formula & symmetry & system & functional & remark & substitutional energy [eV] \\
\hline
Pb₃Sn₂HgTe₆ & Pm, #6 & antimony substituting for tellurium (Sb_Te) (next to 5 Pb and 1 Sn), 1 out of 12 & DFT (r2SCAN) & doubtful: the cells may differ in a second way, such as a distortion that only some of them made, so their differences needn't come from the stated change & 1.11 \\
A15 Ta₃Au & - & iron substituting for gold (Fe_Au), 1 out of 8 & r²SCAN+rVV10 & doubtful: it includes the strain energy of another functional's geometry & 0.23 \\
antiperovskite Y₃SnC & - & indium substituting for tin (In_Sn), 1 out of 8 & DFT (PBEsol) & - & 0.52 \\
BaCuSbSe₃ & P1̄, #2 & magnesium substituting for antimony (Mg_Sb), 1 out of 6 & hybrid DFT (HSE06) & doubtful: it includes the strain energy of another functional's geometry & -2.14 \\
LaPtSn₂ & P2₁/m, #11 & zirconium substituting for lanthanum (Zr_La) (15-fold site), 1 out of 8 & DFT (PBEsol) & - & 1.60 \\
Ta3Sn & Pm-3n & La substituting for Ta, 1 in 24 & hybrid DFT (HSE06) & - & 2.41 \\
PdNi4AlP & P4/mmm & Ge substituting for Al, 1 in 4 & rMS-RPBEl & doubtful: it includes the strain energy of another functional's geometry & 1.12 \\
LaSc₃Al₈ & P3m1, #156 & niobium substituting for scandium (Nb_Sc) (next to 12 Al, 1 La and 3 Sc), 1 out of 9 & r²SCAN+SOC & doubtful: it includes the strain energy of another functional's geometry & 0.74 \\
In4Al3P4As3 & Cm & S substituting for P (site 3 of 4), 1 in 12 & hybrid DFT (HSE06) & doubtful: it includes the strain energy of another functional's geometry & 0.58 \\
S & P3₂21, #154 & substitutional silver impurity (Ag_S), 1 out of 54 & DFT (r2SCAN) & - & 0.69 \\
Cd₃Hg₃S₄Te₂ & P3m1, #156 & bismuth substituting for tellurium (Bi_Te) (site 1 of 2), 1 out of 6 & TM & doubtful: it includes the strain energy of another functional's geometry & 1.17 \\
Mg2PdO4 & Imma & Ca substituting for Mg (6-fold site), 1 in 16 & AM05 & doubtful: it includes the strain energy of another functional's geometry & 0.27 \\
Rb₄Cl₃Br & I4/mmm, #139 & barium substituting for rubidium (Ba_Rb) (next to 2 Br and 4 Cl), 1 out of 16 & DFT (r2SCAN) & - & 0.78 \\
TaW₆Mo & P4/mmm, #123 & hafnium substituting for tantalum (Hf_Ta), 1 out of 4 & DFT (LDA) & doubtful: it includes the strain energy of another functional's geometry & 0.17 \\
PdAuNiSn₂ & P3m1, #156 & lead substituting for tin (Pb_Sn) (next to 3 Ni and 3 Pd), 1 out of 12 & DFT (PBEsol) & - & 0.85 \\
Y₃Zn₉Al₂ & C2/m, #12 & lead substituting for aluminum (Pb_Al), 1 out of 4 & PET-OMAD-S (machine-learned potential) & - & 0.70 \\
ZrTe₃ & P2₁/m, #11 & titanium substituting for zirconium (Ti_Zr), 1 out of 8 & optB86b-vdW & doubtful: it includes the strain energy of another functional's geometry & 0.91 \\
CaMo₆Se₈ & R3̄, #148 & phosphorus substituting for selenium (P_Se) (next to 1 Ca and 3 Mo), 1 out of 16 & DFT (PBEsol) & - & 1.10 \\
RbI₃ & Pnma, #62 & cesium substituting for rubidium (Cs_Rb), 1 out of 8 & DFT (PBEsol) & - & -0.18 \\
Ba₃SSe₂ & P3̄m1, #164 & nitrogen substituting for sulfur (N_S), 1 out of 4 & DFT (r2SCAN) & doubtful & 5.07 \\
Y4SiSb2 & I-42d & Pb substituting for Sb, 1 in 8 & PET-OMat-S (machine-learned potential) & - & 1.11 \\
cinnabar-type HgSe & P3₂21, #154 & rhenium substituting for mercury (Re_Hg), 1 out of 12 & DFT (PBEsol) & - & 2.17 \\
Sn₃Si₅C₆Ge₂ & P1, #1 & lead substituting for silicon (Pb_Si) (site 5 of 5), 1 out of 10 & DFT (LDA) & doubtful: it includes the strain energy of another functional's geometry & 1.50 \\
Ta7Ni6 & R-3m & Nb substituting for Ta (15-fold site), 1 in 28 & PET-MAD-S 1.6 (machine-learned potential) & - & 0.10 \\
LiNbO2 & P63/mmc & Ce substituting for Nb, 1 in 8 & DFT (r2SCAN) & - & 1.95 \\
In₂Ga₅Sb₇ & I4̄m2, #119 & zinc substituting for gallium (Zn_Ga) (site 1 of 3), 1 out of 10 & SOGGA & - & 0.42 \\
Zr₂Ta₂AlC₃ & P3m1, #156 & germanium substituting for carbon (Ge_C) (site 4 of 6), 1 out of 24 & hybrid DFT (HSE06) & - & 4.22 \\
Cd8SeTe7 & P3m1 & As substituting for Se, 1 in 4 & MACE-MPA-0 (machine-learned potential) & - & 1.13 \\
LaZnSi & P6₃/mmc, #194 & germanium substituting for silicon (Ge_Si), 1 out of 12 & DFT (r2SCAN) & - & -0.23 \\
BaIrGa₂ & P6₃/mmc, #194 & lead substituting for gallium (Pb_Ga), 1 out of 16 & DFT (r2SCAN) & - & 0.61 \\
CdPtRh₂O₆ & Cmmm, #65 & nitrogen substituting for oxygen (N_O) (2-fold site), 1 out of 24 & hybrid DFT (HSE06) & - & 2.82 \\
wurtzite InAs & P6₃mc, #186 & selenium substituting for indium (Se_In), 1 out of 18 & hybrid DFT (HSE06) & doubtful: it includes the strain energy of another functional's geometry & 3.20 \\